{"compound": "hexagonal TaN (tantalum(III) nitride)", "space_group": "P-6m2", "system": "Bi incorporated on the Ta sublattice (Bi_Ta)", "method": "r²SCAN", "Bader charge on Bi [e]": 0.83, "Bi magnetic moment [μB]": 0, "V_rel [Å^3]": 8.3, "shortest Bi-N interatomic distance [angstrom]": 2.41, "shortest Bi-Ta interatomic distance [angstrom]": 2.92}
{"compound": "hexagonal VN (vanadium(III) nitride)", "space_group": "P-6m2", "system": "Bi incorporated on the N sublattice (Bi_N)", "method": "r²SCAN", "Bader charge on Bi [e]": -0.26, "Bi magnetic moment [μB]": 0, "V_rel [Å^3]": 23.3, "shortest Bi-V interatomic distance [angstrom]": 2.33, "shortest Bi-N interatomic distance [angstrom]": 2.71}